At the r2SCAN+U+rVV10 level, Cs2KMnCl6 (space group I4/mmm) shows an E(VB) − E(VB−1) in the spin channel of the valence-band maximum of 0.57 eV and an absolute energy difference between the majority- and minority-spin VBMs of 0.61 eV. According to r2SCAN, the tantalum niobium ruthenium antimonide TaNbRu2Sb2 (space group Pm) has an average Ta Bader charge of 1.34 e, an average Nb Bader charge of 1.25 e, an average Ru Bader charge of -1.16 e and an average Sb Bader charge of -0.13 e. According to r2SCAN, the calcium yttrium rhodium oxide Ca2YRhO6 (space group P2_1/c) has an electric field gradient Vzz at Ca of -2.50 ×10²¹ V/m², a Ca-site field-gradient asymmetry parameter of 0.56, a magnitude of CQ(Ca) of 2.46 MHz, a highest Ca NQR frequency of 0.511 MHz, an electric field gradient Vzz at Y of 2.35 ×10²¹ V/m² and an Y-site field-gradient asymmetry parameter of 0.75. According to r2SCAN, La2CoAuN (space group P4/mmm) has an ε2 at 0.5 eV excluding the intraband (Drude) term of 45, an ε2 at 0.75 eV excluding the intraband (Drude) term of 31, an ε2 at 1 eV excluding the intraband (Drude) term of 30, an ε2 at 1.25 eV excluding the intraband (Drude) term of 29, an ε2 at 1.5 eV excluding the intraband (Drude) term of 18 and an ε2 at 2 eV excluding the intraband (Drude) term of 15. According to r2SCAN, the calcium hafnium niobium arsenide Ca2HfNbAs4 (space group P2/m) has an occupation n_5d per Hf atom of 2.9, an occupation n_4d per Nb atom of 4.0, a mean energy of the filled niobium 4d states measured from the Fermi level of -2.97 eV, an occupation n_4s per As atom of 1.6, a mean energy of the filled arsenic 4s states measured from the Fermi level of -11.02 eV and an occupation n_4p per As atom of 4.2. At the r2SCAN level, Ba3CaNi intermetallic (space group Pm-3m) shows a volume-normalized absorption cross section of a small nanosphere in water (400–700 nm) of 38 μm²/μm³ and a volume-normalized absorption cross section of a small nanosphere in water (700–1350 nm) of 7.9 μm²/μm³. According to r2SCAN shifted to the HSE06 gap, InGeO3 (space group P-31m) has an energy at which direct absorption first reaches 1 per micrometre of 3.05 eV, a calculated excess of the optical onset over the energy gap of 0.32 eV, an energy at which direct absorption first reaches 10 per micrometre of 4.39 eV, a direct optical absorption coefficient α at λ = 589 nm of 0.00 per μm and an ideal PCE at 0.5 μm absorber thickness (direct transitions only) of 3.4 %. At the r2SCAN level, the hafnium gold silicide HfAuSi (space group Cmcm) shows a CIELAB lightness of 78, a CIELAB red-green coordinate a* of 1, a b* of 1 and a CIELAB chroma of 1.